First-principles data

transition-state theory with Eckart tunneling on PBE0-D3(BJ)//ωB97X-D3(BJ) predicts that the gas-phase formation of SiHI2CH3 and CH4 from SiHI(CH3)2 and HI by protonolysis (remark: the same calculation in ωB97M-V missed its lab check on rates) has a log10 of the high-pressure-limit rate constant (cm³ molecule⁻¹ s⁻¹) at 100 °C of -32.9, a log10 of the high-pressure-limit rate constant (cm³ molecule⁻¹ s⁻¹) at 200 °C of -28.8, a log10 of the high-pressure-limit rate constant (cm³ molecule⁻¹ s⁻¹) at 300 °C of -26.1 and a log10 of the high-pressure-limit rate constant (cm³ molecule⁻¹ s⁻¹) at 400 °C of -24.2.
transition-state theory with Eckart tunneling on PBE0-D3(BJ)//ωB97X-D3(BJ) gives the gas-phase formation of Sn(NH2NH)(CH3)3 and CH4 from Sn(CH3)4 and N2H4 by protonolysis (remark: the same calculation in ωB97M-V missed its lab check on rates) a log10 of the high-pressure-limit rate constant (cm³ molecule⁻¹ s⁻¹) at 100 °C of -35.4, a log10 of the high-pressure-limit rate constant (cm³ molecule⁻¹ s⁻¹) at 200 °C of -30.8, a log10 of the high-pressure-limit rate constant (cm³ molecule⁻¹ s⁻¹) at 300 °C of -27.7 and a log10 of the high-pressure-limit rate constant (cm³ molecule⁻¹ s⁻¹) at 400 °C of -25.5.
transition-state theory with Eckart tunneling on PBE0-D3(BJ)//ωB97X-D3(BJ) gives ZrCl4 + CH3CH(CH3)OH → Zr(CH3CH(CH3)O)Cl3 + HCl (protonolysis, gas phase) (remark: the same calculation in ωB97M-V missed its lab check on rates) a log10 of the high-pressure-limit rate constant (cm³ molecule⁻¹ s⁻¹) at 100 °C of -13.7, a log10 of the high-pressure-limit rate constant (cm³ molecule⁻¹ s⁻¹) at 200 °C of -13.9, a log10 of the high-pressure-limit rate constant (cm³ molecule⁻¹ s⁻¹) at 300 °C of -14.0 and a log10 of the high-pressure-limit rate constant (cm³ molecule⁻¹ s⁻¹) at 400 °C of -14.1.
transition-state theory with Eckart tunneling on PW6B95-D3(BJ)//ωB97X-D3(BJ) predicts that the gas-phase ligand exchange SiHCl3 + Si(CH3)3(N(CH3)2) → SiHCl2N(CH3)2 + SiCl(CH3)3 (remark: not checked against measurements; part of the path wasn't followed, so the barrier may be higher) has a log10 of the high-pressure-limit rate constant (cm³ molecule⁻¹ s⁻¹) at 100 °C of -29.0, a log10 of the high-pressure-limit rate constant (cm³ molecule⁻¹ s⁻¹) at 200 °C of -26.5, a log10 of the high-pressure-limit rate constant (cm³ molecule⁻¹ s⁻¹) at 300 °C of -24.8 and a log10 of the high-pressure-limit rate constant (cm³ molecule⁻¹ s⁻¹) at 400 °C of -23.6.
transition-state theory with Eckart tunneling on CCSD(T)//ωB97X-D3(BJ) gives the gas-phase formation of ZrBrF3 and HF from ZrF4 and HBr by protonolysis (remark: the same calculation in ωB97M-V missed its lab check on rates; its basis overbinds saddles with such heavy atoms, so the barrier is probably too low) a log10 of the high-pressure-limit rate constant (cm³ molecule⁻¹ s⁻¹) at 100 °C of -15.2, a log10 of the high-pressure-limit rate constant (cm³ molecule⁻¹ s⁻¹) at 200 °C of -14.7, a log10 of the high-pressure-limit rate constant (cm³ molecule⁻¹ s⁻¹) at 300 °C of -14.3 and a log10 of the high-pressure-limit rate constant (cm³ molecule⁻¹ s⁻¹) at 400 °C of -14.0.
transition-state theory with Eckart tunneling on r2SCAN-D4//ωB97X-D3(BJ) predicts that the gas-phase metathesis of ReCl5 with SiH3N(CH3)2 to form Re(N(CH3)2)Cl4 and SiH3Cl (remark: not checked against measurements; overstated, as the saddle lies below the reactants; strong spin-orbit coupling is left out) has a log10 of the high-pressure-limit rate constant (cm³ molecule⁻¹ s⁻¹) at 100 °C of -15.8, a log10 of the high-pressure-limit rate constant (cm³ molecule⁻¹ s⁻¹) at 200 °C of -15.9, a log10 of the high-pressure-limit rate constant (cm³ molecule⁻¹ s⁻¹) at 300 °C of -15.9 and a log10 of the high-pressure-limit rate constant (cm³ molecule⁻¹ s⁻¹) at 400 °C of -15.9.
transition-state theory with Eckart tunneling on ωB97M-V//ωB97X-D3(BJ) gives the gas-phase protolysis Sn(CH3)4 + HCl → Sn(CH3)3Cl + CH4 (remark: this method missed its lab check on rates) a log10 of the high-pressure-limit rate constant (cm³ molecule⁻¹ s⁻¹) at 100 °C of -24.9, a log10 of the high-pressure-limit rate constant (cm³ molecule⁻¹ s⁻¹) at 200 °C of -22.3, a log10 of the high-pressure-limit rate constant (cm³ molecule⁻¹ s⁻¹) at 300 °C of -20.6 and a log10 of the high-pressure-limit rate constant (cm³ molecule⁻¹ s⁻¹) at 400 °C of -19.3.
transition-state theory with Eckart tunneling on PBE0-D3(BJ)//ωB97X-D3(BJ) predicts that the gas-phase abstraction Ru(MeCp)2 + NH2 → Ru(cyclo[C(CH2)CHCHCHCH])(MeCp) + NH3 (remark: not checked against measurements) has a log10 of the high-pressure-limit rate constant (cm³ molecule⁻¹ s⁻¹) at 100 °C of -14.6, a log10 of the high-pressure-limit rate constant (cm³ molecule⁻¹ s⁻¹) at 200 °C of -14.4, a log10 of the high-pressure-limit rate constant (cm³ molecule⁻¹ s⁻¹) at 300 °C of -14.2 and a log10 of the high-pressure-limit rate constant (cm³ molecule⁻¹ s⁻¹) at 400 °C of -14.0.
transition-state theory with Eckart tunneling on PW6B95-D3(BJ)//ωB97X-D3(BJ) predicts that the formation of Ru(CH2CHCH2)2(SiH2Cl)Cl from Ru(CH2CHCH2)2 and SiH2Cl2 by gas-phase oxidative addition (remark: the same calculation in ωB97M-V missed its lab check on rates; overstated, as the saddle lies below the reactants; may be far slower at low pressure) has a log10 of the high-pressure-limit rate constant (cm³ molecule⁻¹ s⁻¹) at 100 °C of -9.8, a log10 of the high-pressure-limit rate constant (cm³ molecule⁻¹ s⁻¹) at 200 °C of -10.9, a log10 of the high-pressure-limit rate constant (cm³ molecule⁻¹ s⁻¹) at 300 °C of -11.7 and a log10 of the high-pressure-limit rate constant (cm³ molecule⁻¹ s⁻¹) at 400 °C of -12.3.
transition-state theory with Eckart tunneling on ωB97M-V//ωB97X-D3(BJ) gives the gas-phase reaction Mo(cyclo[CH2CHCHCHCHCHCH])(CO)2 + Si(NH2)(OSiH3)3 → MoH(NHSi(OSiH3)3)(cyclo[CH2CHCHCHCHCHCH])(CO)2 (second reactant: a molecular model of an amino group on oxide; surface modeled: silicon oxynitride) (remark: not checked against measurements) a log10 of the high-pressure-limit rate constant (cm³ molecule⁻¹ s⁻¹) at 100 °C of -19.5, a log10 of the high-pressure-limit rate constant (cm³ molecule⁻¹ s⁻¹) at 200 °C of -19.1, a log10 of the high-pressure-limit rate constant (cm³ molecule⁻¹ s⁻¹) at 300 °C of -18.8 and a log10 of the high-pressure-limit rate constant (cm³ molecule⁻¹ s⁻¹) at 400 °C of -18.6.
transition-state theory with Eckart tunneling on PBE0-D3(BJ)//ωB97X-D3(BJ) predicts that the gas-phase ligand exchange Rh(EtCp)(CO)2 + Al(CH3)3 → Rh(CH3)(CO)2 + Al(EtCp)(CH3)2 (remark: not checked against measurements; one step's saddle wasn't found in DFT) has a log10 of the high-pressure-limit rate constant (cm³ molecule⁻¹ s⁻¹) at 100 °C of -29.5, a log10 of the high-pressure-limit rate constant (cm³ molecule⁻¹ s⁻¹) at 200 °C of -25.5, a log10 of the high-pressure-limit rate constant (cm³ molecule⁻¹ s⁻¹) at 300 °C of -23.6 and a log10 of the high-pressure-limit rate constant (cm³ molecule⁻¹ s⁻¹) at 400 °C of -22.3.
transition-state theory with Eckart tunneling on CCSD(T)//ωB97X-D3(BJ) predicts that the ligand redistribution AlHCl2(g) + SiH4(g) → AlH2Cl(g) + SiH3Cl(g) (remark: not checked against measurements) has a log10 of the high-pressure-limit rate constant (cm³ molecule⁻¹ s⁻¹) at 100 °C of -25.1, a log10 of the high-pressure-limit rate constant (cm³ molecule⁻¹ s⁻¹) at 200 °C of -22.6, a log10 of the high-pressure-limit rate constant (cm³ molecule⁻¹ s⁻¹) at 300 °C of -20.9 and a log10 of the high-pressure-limit rate constant (cm³ molecule⁻¹ s⁻¹) at 400 °C of -19.6.
transition-state theory with Eckart tunneling on PW6B95-D3(BJ)//ωB97X-D3(BJ) gives the formation of PtH(CH3)3(CO)2 from Pt(CH3)2(CO)2 and CH4 by gas-phase oxidative addition (remark: the same calculation in ωB97M-V missed its lab check on rates; may be far slower at low pressure) a log10 of the high-pressure-limit rate constant (cm³ molecule⁻¹ s⁻¹) at 100 °C of -47.2, a log10 of the high-pressure-limit rate constant (cm³ molecule⁻¹ s⁻¹) at 200 °C of -40.0, a log10 of the high-pressure-limit rate constant (cm³ molecule⁻¹ s⁻¹) at 300 °C of -35.2 and a log10 of the high-pressure-limit rate constant (cm³ molecule⁻¹ s⁻¹) at 400 °C of -31.8.
transition-state theory with Eckart tunneling on PBE0-D3(BJ)//ωB97X-D3(BJ) predicts that the gas-phase oxidative addition Rh(C2H4)2(acac) + CH4 → RhH(C2H4)2(acac)(CH3) (acac: acetylacetonate) (remark: the same calculation in ωB97M-V missed its lab check on rates; may be far slower at low pressure) has a log10 of the high-pressure-limit rate constant (cm³ molecule⁻¹ s⁻¹) at 100 °C of -34.9, a log10 of the high-pressure-limit rate constant (cm³ molecule⁻¹ s⁻¹) at 200 °C of -30.1, a log10 of the high-pressure-limit rate constant (cm³ molecule⁻¹ s⁻¹) at 300 °C of -27.0 and a log10 of the high-pressure-limit rate constant (cm³ molecule⁻¹ s⁻¹) at 400 °C of -24.8.
transition-state theory with Eckart tunneling on PW6B95-D3(BJ)//ωB97X-D3(BJ) predicts that Co(acac)2(g) + HI(g) → Co(acac)I(g) + Hacac(g) (Hacac: acetylacetone (enol), acac: acetylacetonate) (remark: the same calculation in ωB97M-V missed its lab check on rates; overstated, as the saddle lies below the reactants) has a log10 of the high-pressure-limit rate constant (cm³ molecule⁻¹ s⁻¹) at 100 °C of -13.3, a log10 of the high-pressure-limit rate constant (cm³ molecule⁻¹ s⁻¹) at 200 °C of -13.3, a log10 of the high-pressure-limit rate constant (cm³ molecule⁻¹ s⁻¹) at 300 °C of -13.3 and a log10 of the high-pressure-limit rate constant (cm³ molecule⁻¹ s⁻¹) at 400 °C of -13.3.
transition-state theory with Eckart tunneling on CCSD(T)//ωB97X-D3(BJ) gives In(CH3)3 + (CH3)2NNH2 → In(CH3N(CH3)NH)(CH3)2 + CH4 (protonolysis, gas phase) (remark: the same calculation in ωB97M-V missed its lab check on rates; its basis overbinds saddles with such heavy atoms, so the barrier is probably too low) a log10 of the high-pressure-limit rate constant (cm³ molecule⁻¹ s⁻¹) at 100 °C of -22.6, a log10 of the high-pressure-limit rate constant (cm³ molecule⁻¹ s⁻¹) at 200 °C of -21.3, a log10 of the high-pressure-limit rate constant (cm³ molecule⁻¹ s⁻¹) at 300 °C of -20.3 and a log10 of the high-pressure-limit rate constant (cm³ molecule⁻¹ s⁻¹) at 400 °C of -19.6.
transition-state theory with Eckart tunneling on CCSD(T)//ωB97X-D3(BJ) predicts that the insertion channel of the gas-phase SiF2 + MoOCl3 reaction leading to MoO(SiClF2)Cl2 (remark: the same calculation in ωB97M-V missed its lab check on rates; in ωB97M-V at 300 °C it's limited by collisions, so only an upper bound; overstated, as the saddle lies below the reactants; may be far slower at low pressure; its basis overbinds saddles with such heavy atoms, so the barrier is probably too low) has a log10 of the high-pressure-limit rate constant (cm³ molecule⁻¹ s⁻¹) at 100 °C of -9.5, a log10 of the high-pressure-limit rate constant (cm³ molecule⁻¹ s⁻¹) at 200 °C of -9.5, a log10 of the high-pressure-limit rate constant (cm³ molecule⁻¹ s⁻¹) at 300 °C of -9.4 and a log10 of the high-pressure-limit rate constant (cm³ molecule⁻¹ s⁻¹) at 400 °C of -9.4.
transition-state theory with Eckart tunneling on PBE0-D3(BJ)//ωB97X-D3(BJ) gives the ligand redistribution MoO2F2(g) + SiH2I2(g) → MoO2FI(g) + SiH2FI(g) (remark: not checked against measurements) a log10 of the high-pressure-limit rate constant (cm³ molecule⁻¹ s⁻¹) at 100 °C of -20.9, a log10 of the high-pressure-limit rate constant (cm³ molecule⁻¹ s⁻¹) at 200 °C of -19.7, a log10 of the high-pressure-limit rate constant (cm³ molecule⁻¹ s⁻¹) at 300 °C of -18.9 and a log10 of the high-pressure-limit rate constant (cm³ molecule⁻¹ s⁻¹) at 400 °C of -18.3.
transition-state theory with Eckart tunneling on ωB97M-V//ωB97X-D3(BJ) predicts that the gas-phase formation of Ta(CH3O)(NH2)4 and CH3OH from Ta(CH3O)2(NH2)3 and NH3 by protonolysis (remark: this method missed its lab check on rates) has a log10 of the high-pressure-limit rate constant (cm³ molecule⁻¹ s⁻¹) at 100 °C of -21.6, a log10 of the high-pressure-limit rate constant (cm³ molecule⁻¹ s⁻¹) at 200 °C of -20.0, a log10 of the high-pressure-limit rate constant (cm³ molecule⁻¹ s⁻¹) at 300 °C of -18.9 and a log10 of the high-pressure-limit rate constant (cm³ molecule⁻¹ s⁻¹) at 400 °C of -18.2.
transition-state theory with Eckart tunneling on PBE0-D3(BJ)//ωB97X-D3(BJ) predicts that the ligand redistribution SiBr4(g) + In(CH3)3(g) → SiBr3CH3(g) + In(CH3)2Br(g) (remark: not checked against measurements) has a log10 of the high-pressure-limit rate constant (cm³ molecule⁻¹ s⁻¹) at 100 °C of -28.5, a log10 of the high-pressure-limit rate constant (cm³ molecule⁻¹ s⁻¹) at 200 °C of -25.8, a log10 of the high-pressure-limit rate constant (cm³ molecule⁻¹ s⁻¹) at 300 °C of -24.0 and a log10 of the high-pressure-limit rate constant (cm³ molecule⁻¹ s⁻¹) at 400 °C of -22.7.
transition-state theory with Eckart tunneling on PW6B95-D3(BJ)//ωB97X-D3(BJ) gives the gas-phase formation of Rh(OH)3 and HCl from Rh(OH)2Cl and H2O by protonolysis (remark: the same calculation in ωB97M-V missed its lab check on rates) a log10 of the high-pressure-limit rate constant (cm³ molecule⁻¹ s⁻¹) at 100 °C of -21.7, a log10 of the high-pressure-limit rate constant (cm³ molecule⁻¹ s⁻¹) at 200 °C of -19.9, a log10 of the high-pressure-limit rate constant (cm³ molecule⁻¹ s⁻¹) at 300 °C of -18.7 and a log10 of the high-pressure-limit rate constant (cm³ molecule⁻¹ s⁻¹) at 400 °C of -17.8.
transition-state theory with Eckart tunneling on PW6B95-D3(BJ)//ωB97X-D3(BJ) predicts that the ligand exchange Hf(N(CH3)2)4(g) + BCl3(g) → Hf(N(CH3)2)3Cl(g) + BCl2N(CH3)2(g) (remark: not checked against measurements; in ωB97M-V at 300 °C it's limited by collisions, so only an upper bound; overstated, as the saddle lies below the reactants) has a log10 of the high-pressure-limit rate constant (cm³ molecule⁻¹ s⁻¹) at 100 °C of -9.6, a log10 of the high-pressure-limit rate constant (cm³ molecule⁻¹ s⁻¹) at 200 °C of -9.6, a log10 of the high-pressure-limit rate constant (cm³ molecule⁻¹ s⁻¹) at 300 °C of -9.5 and a log10 of the high-pressure-limit rate constant (cm³ molecule⁻¹ s⁻¹) at 400 °C of -9.5.
transition-state theory with Eckart tunneling on PBE0-D3(BJ)//ωB97X-D3(BJ) gives the gas-phase silylation WO2Cl2 + SiH2Cl2 → WO2(SiHCl2)Cl + HCl (remark: not checked against measurements) a log10 of the high-pressure-limit rate constant (cm³ molecule⁻¹ s⁻¹) at 100 °C of -36.5, a log10 of the high-pressure-limit rate constant (cm³ molecule⁻¹ s⁻¹) at 200 °C of -31.9, a log10 of the high-pressure-limit rate constant (cm³ molecule⁻¹ s⁻¹) at 300 °C of -28.9 and a log10 of the high-pressure-limit rate constant (cm³ molecule⁻¹ s⁻¹) at 400 °C of -26.7.
transition-state theory with Eckart tunneling on PBE0-D3(BJ)//ωB97X-D3(BJ) predicts that the ligand redistribution MoI4(g) + Zn(C2H5)2(g) → Mo(C2H5)I3(g) + Zn(C2H5)I(g) (remark: not checked against measurements; overstated, as the saddle lies below the reactants) has a log10 of the high-pressure-limit rate constant (cm³ molecule⁻¹ s⁻¹) at 100 °C of -13.9, a log10 of the high-pressure-limit rate constant (cm³ molecule⁻¹ s⁻¹) at 200 °C of -14.3, a log10 of the high-pressure-limit rate constant (cm³ molecule⁻¹ s⁻¹) at 300 °C of -14.5 and a log10 of the high-pressure-limit rate constant (cm³ molecule⁻¹ s⁻¹) at 400 °C of -14.7.
transition-state theory with Eckart tunneling on PBE0-D3(BJ)//ωB97X-D3(BJ) predicts that the gas-phase abstraction Ru(CH2CHCH2)2(cod) + OH → Ru(cyclo[CH2CH2CHCHCH2CHCHCH])(CH2CHCH2)2 + H2O (cod: 1,5-cyclooctadiene) (remark: not checked against measurements; overstated, as the saddle lies below the reactants) has a log10 of the high-pressure-limit rate constant (cm³ molecule⁻¹ s⁻¹) at 100 °C of -10.2, a log10 of the high-pressure-limit rate constant (cm³ molecule⁻¹ s⁻¹) at 200 °C of -10.7, a log10 of the high-pressure-limit rate constant (cm³ molecule⁻¹ s⁻¹) at 300 °C of -11.0 and a log10 of the high-pressure-limit rate constant (cm³ molecule⁻¹ s⁻¹) at 400 °C of -11.2.
transition-state theory with Eckart tunneling on CCSD(T)//ωB97X-D3(BJ) predicts that the gas-phase protolysis Al(CH3)3 + CH3SH → Al(CH3S)(CH3)2 + CH4 (remark: the same calculation in ωB97M-V missed its lab check on rates) has a log10 of the high-pressure-limit rate constant (cm³ molecule⁻¹ s⁻¹) at 100 °C of -17.2, a log10 of the high-pressure-limit rate constant (cm³ molecule⁻¹ s⁻¹) at 200 °C of -16.6, a log10 of the high-pressure-limit rate constant (cm³ molecule⁻¹ s⁻¹) at 300 °C of -16.1 and a log10 of the high-pressure-limit rate constant (cm³ molecule⁻¹ s⁻¹) at 400 °C of -15.7.
transition-state theory with Eckart tunneling on r2SCAN-D4//ωB97X-D3(BJ) gives RuCl4 + (CH3)2NNH2 → Ru(CH3N(CH3)NH)Cl3 + HCl (protonolysis, gas phase) (remark: the same calculation in ωB97M-V missed its lab check on rates; in ωB97M-V at 300 °C it's limited by collisions, so only an upper bound; a ground state's spin is unsure; overstated, as the saddle lies below the reactants) a log10 of the high-pressure-limit rate constant (cm³ molecule⁻¹ s⁻¹) at 100 °C of -9.5, a log10 of the high-pressure-limit rate constant (cm³ molecule⁻¹ s⁻¹) at 200 °C of -9.5, a log10 of the high-pressure-limit rate constant (cm³ molecule⁻¹ s⁻¹) at 300 °C of -9.8 and a log10 of the high-pressure-limit rate constant (cm³ molecule⁻¹ s⁻¹) at 400 °C of -10.4.
transition-state theory with Eckart tunneling on r2SCAN-D4//ωB97X-D3(BJ) predicts that Ir(acac)(cod)(g) + HCOOH(g) → Ir(HCOO)(cod)(g) + Hacac(g) (Hacac: acetylacetone (enol), acac: acetylacetonate, cod: 1,5-cyclooctadiene) (remark: the same calculation in ωB97M-V missed its lab check on rates) has a log10 of the high-pressure-limit rate constant (cm³ molecule⁻¹ s⁻¹) at 100 °C of -15.4, a log10 of the high-pressure-limit rate constant (cm³ molecule⁻¹ s⁻¹) at 200 °C of -14.2, a log10 of the high-pressure-limit rate constant (cm³ molecule⁻¹ s⁻¹) at 300 °C of -14.0 and a log10 of the high-pressure-limit rate constant (cm³ molecule⁻¹ s⁻¹) at 400 °C of -14.1.
transition-state theory with Eckart tunneling on PW6B95-D3(BJ)//ωB97X-D3(BJ) predicts that the gas-phase ligand exchange NbH3Cp2 + AlH3 → NbH4Cp + AlH2Cp (remark: not checked against measurements; in ωB97M-V at 300 °C it's limited by the products' separation, so only an upper bound) has a log10 of the high-pressure-limit rate constant (cm³ molecule⁻¹ s⁻¹) at 100 °C of -36.8, a log10 of the high-pressure-limit rate constant (cm³ molecule⁻¹ s⁻¹) at 200 °C of -30.2, a log10 of the high-pressure-limit rate constant (cm³ molecule⁻¹ s⁻¹) at 300 °C of -25.9 and a log10 of the high-pressure-limit rate constant (cm³ molecule⁻¹ s⁻¹) at 400 °C of -22.8.
transition-state theory with Eckart tunneling on ωB97M-V//ωB97X-D3(BJ) predicts that the gas-phase formation of Mo(CH3O)2Cl2 and HCl from Mo(CH3O)Cl3 and CH3OH by protonolysis (remark: this method missed its lab check on rates; overstated, as the saddle lies below the reactants) has a log10 of the high-pressure-limit rate constant (cm³ molecule⁻¹ s⁻¹) at 100 °C of -13.2, a log10 of the high-pressure-limit rate constant (cm³ molecule⁻¹ s⁻¹) at 200 °C of -13.5, a log10 of the high-pressure-limit rate constant (cm³ molecule⁻¹ s⁻¹) at 300 °C of -13.7 and a log10 of the high-pressure-limit rate constant (cm³ molecule⁻¹ s⁻¹) at 400 °C of -13.8.
transition-state theory with Eckart tunneling on r2SCAN-D4//ωB97X-D3(BJ) predicts that the ligand redistribution HfF4(g) + SiH(CH3)3(g) → HfHF3(g) + SiF(CH3)3(g) (remark: not checked against measurements) has a log10 of the high-pressure-limit rate constant (cm³ molecule⁻¹ s⁻¹) at 100 °C of -25.0, a log10 of the high-pressure-limit rate constant (cm³ molecule⁻¹ s⁻¹) at 200 °C of -22.8, a log10 of the high-pressure-limit rate constant (cm³ molecule⁻¹ s⁻¹) at 300 °C of -21.3 and a log10 of the high-pressure-limit rate constant (cm³ molecule⁻¹ s⁻¹) at 400 °C of -20.3.
transition-state theory with Eckart tunneling on PBE0-D3(BJ)//ωB97X-D3(BJ) predicts that the gas-phase reaction HfCp2Cl2 + Si(OSiH3)3 → HfCp2Cl + SiCl(OSiH3)3 (second reactant: a molecular model of an E′ centre, which is a threefold Si with an unpaired electron; surface modeled: silica) (remark: not checked against measurements; strong spin-orbit coupling is left out) has a log10 of the high-pressure-limit rate constant (cm³ molecule⁻¹ s⁻¹) at 100 °C of -17.4, a log10 of the high-pressure-limit rate constant (cm³ molecule⁻¹ s⁻¹) at 200 °C of -17.3, a log10 of the high-pressure-limit rate constant (cm³ molecule⁻¹ s⁻¹) at 300 °C of -17.2 and a log10 of the high-pressure-limit rate constant (cm³ molecule⁻¹ s⁻¹) at 400 °C of -17.1.